DFT results

According to DFT-r2SCAN, W at the Σ9 (114)[1-10] symmetric tilt grain boundary in fcc Ir (one solute atom per 1.25 nm²) (remark: this method missed its lab check) has a segregation energy at the most stable site, relative to a substitutional site in bulk Ir (negative = favorable segregation) of -0.36 eV.